Calculated properties

Compound & Symmetry & System & Functional & Result \\
\hline
Ca$_{2}$Ga$_{2}$O$_{5}$ & Ima2, no. 46 & on the lattice of Ca2In2O5 & PBE & mean distance to the nearest neighbour 2.056 Å; mean distance from the Ga site to its first shell of neighbours 2.056 Å \\
Mo$_{6}$TlS$_{8}$ & R$\bar{3}$, no. 148 & - & PET-OMat-S (machine-learned potential) & volume 19.7 Å³/atom \\
PdMoS$_{4}$ & Imma, no. 74 & - & PET-MAD-S 1.6 (machine-learned potential) & shear modulus (Hill average) 20.28 GPa; Young's modulus (Hill average) 53.09 GPa; Poisson's ratio (Hill average) 0.309; longitudinal speed of sound in a polycrystal 3.927 km/s; transverse speed of sound in a polycrystal 2.065 km/s; elastic Debye temperature 256.6 K \\
ZrS$_{2}$ & - & 2D sheet, +1.2% uniaxial strain in its plane, at right angles to a shortest lattice vector & LDA & calculated smallest direct gap 1.442 eV \\